GaAl2LuN4 (Pmm2) by r2SCAN meta-GGA => energy of formation -1.30 eV per atom
InSbS2 (P4/mmm) by r2SCAN+D3(BJ) => energy of formation -0.30 eV per atom